When tetragonal TiAgCo₂ (space group P4/mmm) is calculated with r2SCAN (remark: doubtful), the density of states N(E) averaged over approximately E_F ± 0.2 eV is 0.386 states/eV per atom, the average Fermi velocity is 3.303 10⁵ m/s, the spin polarisation near the Fermi level is -57.62 %, the modulus of rigidity (Hill average) is 91.20 GPa, the isotropic Young's modulus in the Voigt–Reuss–Hill (VRH) scheme is 229.0 GPa and the C11 is 260.1 GPa.
When monoclinic MgHg₃Se₄ (space group C2/m) is calculated with PBEsol, the ΔH_f is -0.36 eV atom⁻¹.
When tetragonal VW₂ (space group I4/mmm) (in the VMn₂ lattice) is calculated with r2SCAN, the density of states N(E) averaged over approximately E_F ± 0.2 eV is 0.371 states/eV per atom and the average Fermi velocity is 9.624 10⁵ m/s.
We ran LAK on hexagonal KCdGeO₃F (space group P6̄m2) and found that its CBM effective mass is 0.33 m_e.
We ran WC+SOC on antiperovskite La₃InN (under biaxial strain of +1.5% in the (001) plane) and found that its density of states N(E) averaged over approximately E_F ± 0.2 eV is 0.546 states/eV per atom.
We ran r2SCAN on tetragonal LaCoGe (space group P4/nmm) (nonmagnetic calculation) and found that its density of states N(E) averaged over approximately E_F ± 0.4 eV is 0.806 states/eV per atom and its relative energy (reference: run with ferromagnetic initial moments) is 131.9 meV per Co atom.
We ran PET-OMat-S (machine-learned potential) on tetragonal MnFeIr₂Co₂In₂ (space group P4̄m2) and found that its bulk modulus B is 162 GPa.
We ran r2SCAN on CdSnZn2Te4 (space group I-4) and found that its calculated VBM–CBM gap is 0.57 eV.